{"formula": "zircon-type ScAsO4", "sg": "I41/amd, #141", "case": "chlorine incorporated on the oxygen sublattice", "xc": "r²SCAN with HSE06 band edges", "zero phonon line (hole capture at charge -1) [eV]": 3.12, "relaxation energy (hole capture at charge -1) [eV]": 1.23, "mean phonon energy (hole capture at charge -1) [meV]": 60, "lower bound on the Huang Rhys factor (hole capture at charge -1)": 20.6, "classical barrier to nonradiative capture (hole capture at charge -1) [eV]": 0.72, "emission peak if radiative (hole capture at charge -1) [eV]": 1.89}